First-principles data

r2SCAN with spin–orbit coupling run on Ba8AsP3Cl4 [R-3m] finished: SOC-induced valence-band spin splitting = 0.00 meV, valence-band spin-splitting coefficient α = 0.00 eV Å, spin splitting of the conduction band = 0.00 meV, spin-splitting strength α in the conduction band = 0.00 eV Å
r2SCAN with spin–orbit coupling run on C6H5N2Cl [P-1] finished: SOC-induced valence-band spin splitting = 0.00 meV, valence-band spin-splitting coefficient α = 0.00 eV Å, spin splitting of the conduction band = 0.00 meV, spin-splitting strength α in the conduction band = 0.00 eV Å
r2SCAN with spin–orbit coupling run on C5H5Br2N3 [Pbcn] finished: SOC-induced valence-band spin splitting = 0.00 meV, valence-band spin-splitting coefficient α = 0.00 eV Å, spin splitting of the conduction band = 0.00 meV, spin-splitting strength α in the conduction band = 0.00 eV Å
r2SCAN with spin–orbit coupling run on AgSbSCl2 [Cmcm] finished: SOC-induced valence-band spin splitting = 0.00 meV, valence-band spin-splitting coefficient α = 0.00 eV Å, spin splitting of the conduction band = 0.00 meV, spin-splitting strength α in the conduction band = 0.00 eV Å
r2SCAN with spin–orbit coupling run on KNa2P3O6N3H3·2H2O [P-1] finished: SOC-induced valence-band spin splitting = 0.00 meV, valence-band spin-splitting coefficient α = 0.00 eV Å, spin splitting of the conduction band = 0.00 meV, spin-splitting strength α in the conduction band = 0.00 eV Å
r2SCAN with spin–orbit coupling run on C9H18ClN [P21] finished: SOC-induced valence-band spin splitting = 8 meV, valence-band spin-splitting coefficient α = 0.05 eV Å, spin splitting of the conduction band = 0.00 meV
r2SCAN with spin–orbit coupling run on LiAlSi2O6·H2O [P1] finished: SOC-induced valence-band spin splitting = 0.00 meV, spin splitting of the conduction band = 0.00 meV
r2SCAN with spin–orbit coupling run on C9H19O5P [P-1] finished: SOC-induced valence-band spin splitting = 0.00 meV, valence-band spin-splitting coefficient α = 0.00 eV Å, spin splitting of the conduction band = 0.00 meV, spin-splitting strength α in the conduction band = 0.00 eV Å
r2SCAN with spin–orbit coupling run on ilmenite-type MgGeO3 [R-3] finished: SOC-induced valence-band spin splitting = 0.00 meV, valence-band spin-splitting coefficient α = 0.00 eV Å, spin splitting of the conduction band = 0.00 meV, spin-splitting strength α in the conduction band = 0.00 eV Å
r2SCAN with spin–orbit coupling run on iridium(III) iodide [R-3] finished: SOC-induced valence-band spin splitting = 0.00 meV, valence-band spin-splitting coefficient α = 0.00 eV Å, spin splitting of the conduction band = 0.00 meV, spin-splitting strength α in the conduction band = 0.00 eV Å
r2SCAN with spin–orbit coupling run on MoB2O6 [Ibam] finished: SOC-induced valence-band spin splitting = 0.00 meV, valence-band spin-splitting coefficient α = 0.00 eV Å, spin splitting of the conduction band = 0.00 meV, spin-splitting strength α in the conduction band = 0.00 eV Å
r2SCAN with spin–orbit coupling run on ordered Sn0.5Ge0.5F3 [Fm-3m] finished: SOC-induced valence-band spin splitting = 0.00 meV, valence-band spin-splitting coefficient α = 0.00 eV Å, spin splitting of the conduction band = 0.00 meV, spin-splitting strength α in the conduction band = 0.00 eV Å
r2SCAN with spin–orbit coupling run on C14H14N4O7 [P21] finished: SOC-induced valence-band spin splitting = 0.00 meV, spin splitting of the conduction band = 0.00 meV
r2SCAN with spin–orbit coupling run on Na3LuCl6 [R-3] finished: SOC-induced valence-band spin splitting = 0.00 meV, valence-band spin-splitting coefficient α = 0.00 eV Å, spin splitting of the conduction band = 0.00 meV, spin-splitting strength α in the conduction band = 0.00 eV Å
r2SCAN with spin–orbit coupling run on Fr2LiAlAs2 [Ibam] finished: SOC-induced valence-band spin splitting = 0.00 meV, valence-band spin-splitting coefficient α = 0.00 eV Å, spin splitting of the conduction band = 0.00 meV, spin-splitting strength α in the conduction band = 0.00 eV Å
r2SCAN with spin–orbit coupling run on K3AgCr2O8 [P-3m1] finished: SOC-induced valence-band spin splitting = 0.00 meV, valence-band spin-splitting coefficient α = 0.00 eV Å, spin splitting of the conduction band = 0.00 meV, spin-splitting strength α in the conduction band = 0.00 eV Å
r2SCAN with spin–orbit coupling run on Lu6UO12 [R-3] finished: SOC-induced valence-band spin splitting = 0.00 meV, valence-band spin-splitting coefficient α = 0.00 eV Å, spin splitting of the conduction band = 0.00 meV, spin-splitting strength α in the conduction band = 0.00 eV Å
r2SCAN with spin–orbit coupling run on C11H15N3O3 [P-1] finished: SOC-induced valence-band spin splitting = 0.00 meV, valence-band spin-splitting coefficient α = 0.00 eV Å, spin splitting of the conduction band = 0.00 meV, spin-splitting strength α in the conduction band = 0.00 eV Å
r2SCAN with spin–orbit coupling run on Li2Pb2US6 [C2/m] finished: SOC-induced valence-band spin splitting = 0.00 meV, valence-band spin-splitting coefficient α = 0.00 eV Å, spin splitting of the conduction band = 0.00 meV, spin-splitting strength α in the conduction band = 0.00 eV Å
r2SCAN with spin–orbit coupling run on Li4NH [I41/a] finished: SOC-induced valence-band spin splitting = 0.00 meV, valence-band spin-splitting coefficient α = 0.00 eV Å, spin splitting of the conduction band = 0.00 meV, spin-splitting strength α in the conduction band = 0.00 eV Å
r2SCAN with spin–orbit coupling run on Ba8Sb5Cl [I-4] finished: SOC-induced valence-band spin splitting = 0.00 meV, spin splitting of the conduction band = 0.00 meV
r2SCAN with spin–orbit coupling run on C12H7FO3 [P-1] finished: SOC-induced valence-band spin splitting = 0.00 meV, valence-band spin-splitting coefficient α = 0.00 eV Å, spin splitting of the conduction band = 0.00 meV, spin-splitting strength α in the conduction band = 0.00 eV Å
r2SCAN with spin–orbit coupling run on BaLaCuTe3 [Cmcm] finished: SOC-induced valence-band spin splitting = 0.00 meV, valence-band spin-splitting coefficient α = 0.00 eV Å, spin splitting of the conduction band = 0.00 meV, spin-splitting strength α in the conduction band = 0.00 eV Å
r2SCAN with spin–orbit coupling run on In2Te2Se [Cc] finished: SOC-induced valence-band spin splitting = 0.00 meV, valence-band spin-splitting coefficient α = 0.27 eV Å, spin splitting of the conduction band = 8 meV, spin-splitting strength α in the conduction band = 0.46 eV Å
r2SCAN with spin–orbit coupling run on C11H10N2O3S [P-1] finished: SOC-induced valence-band spin splitting = 0.00 meV, valence-band spin-splitting coefficient α = 0.00 eV Å, spin splitting of the conduction band = 0.00 meV, spin-splitting strength α in the conduction band = 0.00 eV Å
r2SCAN with spin–orbit coupling run on Ga4Al2O9 [P-3c1] finished: SOC-induced valence-band spin splitting = 0.00 meV, valence-band spin-splitting coefficient α = 0.00 eV Å, spin splitting of the conduction band = 0.00 meV, spin-splitting strength α in the conduction band = 0.00 eV Å
r2SCAN with spin–orbit coupling run on LiCdF3 [P6322] finished: SOC-induced valence-band spin splitting = 0.00 meV, spin splitting of the conduction band = 0.00 meV
r2SCAN with spin–orbit coupling run on C17H13NO [P-1] finished: SOC-induced valence-band spin splitting = 0.00 meV, valence-band spin-splitting coefficient α = 0.00 eV Å, spin splitting of the conduction band = 0.00 meV, spin-splitting strength α in the conduction band = 0.00 eV Å
r2SCAN with spin–orbit coupling run on K2CaSi2O5(CO3) [P6322] finished: SOC-induced valence-band spin splitting = 0.00 meV, spin splitting of the conduction band = 0.00 meV
r2SCAN with spin–orbit coupling run on C16H14CdN6S4 [P-1] finished: SOC-induced valence-band spin splitting = 0.00 meV, valence-band spin-splitting coefficient α = 0.00 eV Å, spin splitting of the conduction band = 0.00 meV, spin-splitting strength α in the conduction band = 0.00 eV Å
r2SCAN with spin–orbit coupling run on Fr2RbF3 [Immm] finished: SOC-induced valence-band spin splitting = 0.00 meV, valence-band spin-splitting coefficient α = 0.00 eV Å, spin splitting of the conduction band = 0.00 meV, spin-splitting strength α in the conduction band = 0.00 eV Å
r2SCAN with spin–orbit coupling run on RbScCr2O8 [C2/m] finished: SOC-induced valence-band spin splitting = 0.00 meV, valence-band spin-splitting coefficient α = 0.00 eV Å, spin splitting of the conduction band = 0.00 meV, spin-splitting strength α in the conduction band = 0.00 eV Å